Computed values

HSE predicts that InRu2Al3 [P4/mmm] has a compression modulus of 135 GPa.